formula & symmetry & case & method & Co off-site displacement Δr [Å] \\
\hline
bixbyite In2O3 & Ia-3 & Co replacing In, In site (S6), charge +1, total moment 1 μB & DFT-r2SCAN & 0.00 \\